Ba2Pd2Cu (space group C2/c) was studied in r²SCAN, where its avg. Bader charge (Ba) equals 1.14 e, its avg. Bader charge (Pd) equals -0.94 e and its avg. Bader charge (Cu) equals -0.40 e.
I₁₀La₆Tc (space group P1̄, no. 2) was studied in r2SCAN+rVV10, where its I 5p electron count per atom (filled states) equals 5.3 and its VBM-referenced center of mass of the occupied I 5p partial DOS equals -3.77 eV.